Computed values

According to WC, a (010)-oriented surface of GaNbO₄ (Pnc2, no. 30) (slab thickness = 9.3 Å) has an ionization energy of 8.50 eV. At the HSE06 level, a (001)-oriented surface of LuBiO₄ (P2/c, no. 13) (slab thickness = 8.1 Å) shows an ionization energy of 8.47 eV. According to HSE06, a (001)-oriented surface of trirutile-type Li₂GeF₆ (slab thickness = 8.8 Å) has an ionization energy of 10.10 eV. According to PBEsol, the (010) surface of Ba2SiO2S2 (P21/m) (12.1 Å film) has an ionization energy of 5.50 eV. At the r²SCAN+D4 level, a nanosheet of Al₂S₂Se (C2/m, no. 12) (2 ML) shows an ionization energy of 6.16 eV. According to HSE06, a (11-20)-oriented surface of NaLiBe₂As₂ (P-3m1, no. 164) (slab thickness = 3.8 Å) has an ionization energy of 4.49 eV. According to r²SCAN+D3(BJ)-ATM, a (010)-oriented surface of Cu₂ZnSnSeTe₃ (Cm, no. 8) (slab thickness = 12.7 Å) has an ionization energy of 4.90 eV. At the LAK level, a (010)-oriented surface of CoPTe (Pca2₁, no. 29) (slab thickness = 11.6 Å) shows an ionization energy of 5.07 eV. According to HSE06, a (001)-oriented surface of SrP₂ (P2₁/c, no. 14) (slab thickness = 8.9 Å) (remark: doubtful: the cells may differ in a second way, such as a distortion that only some of them made, so their differences needn't come from the stated change) has an ionization energy of 3.87 eV. At the PBEsol+U level, a (100)-oriented surface of Cs₂UO₄ (I4/mmm, no. 139) (slab thickness = 8.7 Å) shows an ionization energy of 3.67 eV. At the EV93 level, a sheet of ScSbS3 (P21/m) (1 layer) shows an ionization energy of 5.34 eV. According to AM05, a (100)-oriented surface of CsTiSeS₂ (P-1, no. 2) (slab thickness = 16.1 Å) has an ionization energy of 4.73 eV. At the r²SCAN level, a (010)-oriented surface of CdHg₄ZnS₆ (Cm, no. 8) (slab thickness = 18.4 Å) shows an ionization energy of 6.01 eV. At the BEEF-vdW level, a (010)-oriented surface of CuBSSe (Cc, no. 9) (slab thickness = 7.2 Å) shows an ionization energy of 5.36 eV. At the r²SCAN+SOC level, a (101)-oriented surface of Ca₄InSb (P4/mmm, no. 123) (slab thickness = 12.9 Å) shows an ionization energy of 2.43 eV. At the TPSS level, a (10-10)-oriented surface of SrCa₂O₃ (P-3m1, no. 164) (slab thickness = 9.0 Å) shows an ionization energy of 2.76 eV. At the SG4 level, a (100)-oriented surface of CaPb₄S₅ (Immm, no. 71) (slab thickness = 8.3 Å) shows an ionization energy of 4.33 eV. According to HLE17, a nanosheet of SnP₂O₆F₂ (P-3, no. 147) (1-layer slab) has an ionization energy of 10.85 eV. At the HISS level, a nanosheet of HfTiSnS₆ (Cm, no. 8) (1-layer slab) shows an ionization energy of 7.44 eV. At the PBEsol level, a (100)-oriented surface of InGa₂P₂Sb (Imm2, no. 44) (slab thickness = 8.1 Å) shows an ionization energy of 4.75 eV. At the LAK level, the (010) surface of Al2BAs3 (Imm2) (22.8 Å film) shows an ionization energy of 4.90 eV. According to LDA, the (100) surface of InGaNSb (Pmn21) (5.7 Å film) has an ionization energy of 5.18 eV. At the PBEsol level, a (010)-oriented surface of Mg₂Cd₂STe₃ (Cm, no. 8) (slab thickness = 4.4 Å) shows an ionization energy of 5.81 eV. At the LDA level, a (010)-oriented surface of Al₂SSe₂ (Imm2, no. 44) (slab thickness = 11.3 Å) shows an ionization energy of 6.40 eV. According to HSEsol, the (001) surface of Cs4RuO4 (I4/m) (8.8 Å film) (remark: not the ground state) has an ionization energy of 3.02 eV. According to HSE06, a (010)-oriented surface of SrGaBi (Pnma, no. 62) (slab thickness = 9.7 Å) has an ionization energy of 3.75 eV. According to HSE06+D3, a nanosheet of CuAlTe₂ (Pm, no. 6) (2 ML) (remark: doubtful) has an ionization energy of 5.04 eV. According to HSE03, a (010)-oriented surface of CuPS (Pnma, no. 62) (slab thickness = 5.3 Å) (remark: doubtful: this k-mesh is coarse for a metal) has an ionization energy of 5.37 eV. At the rev-vdW-DF2 level, a (010)-oriented surface of Ag₂GeS₃ (Cc, no. 9) (slab thickness = 6.0 Å) shows an ionization energy of 5.76 eV. According to BEEF-vdW, a sheet of ZrS2Br2 has an ionization energy of 6.51 eV. At the PBEsol level, a (100)-oriented film of Rb₂AuCuTe₂ (thickness t ≈ 8 Å (ordered-cell indices)) shows an ionization energy of 3.52 eV. According to PBEsol, a (010)-oriented surface of YScIn₂N₄ (P2₁/m, no. 11) (slab thickness = 5.0 Å) has an ionization energy of 3.96 eV.